{"compound": "trigonal BaScCu2Ge2", "space_group": "P-3m1", "system": "cell parameters taken from BaYCu2Ge2", "method": "DFT (PBEsol)", "calculated band-gap energy [eV]": 0.00}
{"compound": "tetragonal RbLiSe", "space_group": "P4/nmm", "method": "DFT-LDA", "calculated band-gap energy [eV]": 2.43}